DFT results

crystal & system & theory & remark & result \\
\hline
α-cristobalite SiO2(101) slab with single (Q3) silanols at a coverage of 4.9 nm⁻² & O atom (in CH3O3Zn; bonded to O and Zn; accepting an H bond from O) of the adsorbed product of the step O-ZnMe* + O3 → O-Zn(OOOMe)* (earlier: ZnMe2 binds at O-H and loses Me as CH4), surface coverage 0.61 nm⁻² & r²SCAN ΔSCF on r²SCAN+rVV10 geometries & its lab check passed, but had no case like this; the product may have lower forms; less sure, as electrons probably drifted into a level that the hole pulls down & O 1s core ionization energy (relative to the vacuum level of the surface with no adsorbate, calibrated using one experimental peak) 537.98 eV; O 1s BE shift from the substrate signal 0.01 eV; final-state component of the O 1s CLS (referenced to the substrate line) -0.53 eV \\
HfO2(001) (monoclinic, hydroxylated, bridging OH at 7.6 nm⁻²) & O atom (bonded to H and O, and to Hf of the surface) of intact adsorbed H2O2, surface coverage 0.95 nm⁻² & HSE06 ΔSCF on r²SCAN+rVV10 geometries & its lab check passed, but had no case like this; less sure, as electrons probably drifted into a level that the hole pulls down & O 1s core ionization energy (relative to the vacuum level of the surface with no adsorbate, calibrated using one experimental peak) 540.10 eV; O 1s BE shift from the substrate signal 4.79 eV \\